Simulation summary

Within DFT-HSE06, Ta_{Ge} in diamond-cubic germanium (Fd3̄m) (M_tot = 1 μ_B at q = 0, M_tot = 2 μ_B at q = -1) is found to have a (0/−) defect level above the top of the valence band of 0.33 eV and a (0/−) defect level below the bottom of the conduction band of 0.46 eV.
N on O's site in beta-Ga2O3 (C2/m) (on the O site with 4 Ga neighbours at a mean 2.01 Å, net spin 1 μB at charge 0 and 0 μB at charge -1, in a metastable form at charge 0) was studied in DFT-HSE06, where its total mass-weighted distortion ΔQ (0/-1) equals 3.06 amu^½ Å and its maximum ionic displacement between the 0 and -1 charge states equals 0.23 Å.
W((CH3)3CN)2(N(CH3)2)2 adsorbed on Si-terminated tetragonal WSi2(112) was studied in RPBE//rev-vdW-DF2 (remark: the same calculation in rev-vdW-DF2 missed its lab check), where its ΔE_ads (negative for stable adsorption) equals -0.08 eV and its ΔEf [W(s), CH₄(g), NH₃(g), H₂(g) reference] equals 12.53 eV.
B on Ga's site next to a vacancy of Ga in wurtzite GaN (P63mc) (net spin 3 μB at charge 0 and 2 μB at charge -1, in a metastable form at charge -1) was studied in DD-r²SCAN (remark: the spin is unsure; such values missed their lab check), where its Eem^vert (e⁻ capture, initial q = 0) equals 1.38 eV, its vertical photoionisation energy for electron release from charge state -1 equals 2.50 eV, its vertical emission energy for radiative capture of a hole by the defect in charge state -1 equals 1.20 eV and its vertical photoionisation energy for hole release from charge state 0 equals 2.31 eV.